Within r2SCAN+D3(BJ), InBiS3 in Cmc21 is found to have a D$_{calc}$ of 5.558 g cm⁻³, a mean NN distance of 2.605 Å, a unit cell dimension a of 3.807 Å, a b lattice parameter of 19.23 Å, a cell length c of 6.855 Å and a mean Bi-site bond distance (CN = 3) of 2.674 Å.